Calculated properties

Y2Ni2Sn, (010) film, about 11 Å thick, with Au for the outermost Ni / AM05 / workfunction 3.74 eV
Nb2WMo [F-43m, no. 216], (110) surface plane, 6.8 Å thick layer / GGA-PBEsol / workfunction 4.69 eV
MgTiCuIn [P4mm], (110) surface, 4.3 Å film / GGA-PBEsol / workfunction 3.91 eV
Co3NiCu3 [R3m], (11-20) surface, 3.7 Å film / r²SCAN / workfunction 4.36 eV